Calculated properties

crystal  space group  system  method  remark  W_sep(with N) − W_sep(pure) per N atom for rigid cleavage [eV]  rigid-block cohesive strength estimated at the separation of maximum traction in r2SCAN [GPa]  relative change in peak traction compared with the pure crystal, estimated at the r2SCAN peak opening [%]
Ir  Fm-3m  cleavage through a sheet of interstitial N in the (111) plane, 3.91 N per nm² or 1 per 4 primitive cells of the plane, neutral cell, cut between atomic planes 2.22 Å apart  RPBE on rescaled r²SCAN geometries  not checked against measurements  -1.98  32.4  -13.2